Computed values

With DD-PBE0 on HSE06 geometries, we obtain for a nearest-neighbor V(Ga)–Mn(Ga) pair in wurtzite GaN [P63mc, hexagonal] (charge 0, spin 5/2, about Cs symmetry, nucleus: Ga with 4 N at 1.93 to 1.95 Å, 3.21 Å from the atom with the most spin, mean of 2 alike) (remark: may be spin-contaminated; the isotropic part lacks core polarization) an isotropic hyperfine parameter a(⁶⁹Ga) of 11.4 MHz and a Ga-69 dipolar hyperfine constant A_dip (A∥ = A_iso + 2A_dip) of 0.86 MHz.
With PBEsol on HSE06 geometries, we obtain for Fe on Ga's site next to N on O's site in β-Ga2O3 [C2/m] (charge +1, spin 5/2, on the Ga site with 6 O at a mean 2.00 Å and the O site with 3 Ga at a mean 1.87 Å, about Cs symmetry, nucleus: Ga with 6 O at 1.93 to 2.07 Å, 3.07 Å from the atom with the most spin, mean of 2 alike) (remark: the isotropic part lacks core polarization) an isotropic hyperfine parameter a(⁶⁹Ga) of 6.97 MHz and a Ga-69 dipolar hyperfine constant A_dip (A∥ = A_iso + 2A_dip) of 0.76 MHz.